First-principles data

| Crystal | System | Functional | Remark | Reaction energy for uptake of the ligand [eV] |
|---|---|---|---|---|
| SnF4(001) | reaction Sn(dmae)* + F* + Hdmae(g) → Sn(dmae)2* + HF(g) (dmae = 2-dimethylaminoethoxide) at a top Sn atom (originally bonded to 6 F), 1.65 nm² cell | RPBE//r2SCAN+rVV10 | not checked against measurements | 0.75 |
| HfF4(100) plus one HfF4 unit | reaction Hf* + F* + HNMe2(g) → Hf(NMe2)* + HF(g) at the added Hf atom (originally bonded to 6 F), surface area of 1.52 nm² per cell | ωB97M-V//r2SCAN+rVV10 | not checked against measurements | 0.78 |